Crystal & Symmetry & Theory & Result \\
\hline
TaAl$_{28}$ & I$\bar{4}$3m & DFT (r2SCAN) & shear modulus μ 19.5 GPa; Young's modulus (Y) 54.7 GPa; Poisson coefficient 0.40; mass per unit volume 3.31 g/cm³; B 91.6 GPa; universal anisotropy 2.8 \\
YMg$_{5}$Ag$_{2}$ & Immm & DFT (r2SCAN) & L* value 86; CIELAB red-green coordinate a* 0.00; colour coordinate b* 1; CIELAB chroma C* 1 \\
Mg2PdAu & P4/mmm & DFT (r2SCAN) & NN Mg–Au separation 2.78 Å; NN Mg–Pd separation 2.78 Å \\
Na2ScMoO4 & P2/m & r²SCAN+U & m$_{e}$* 3.50 m_0 \\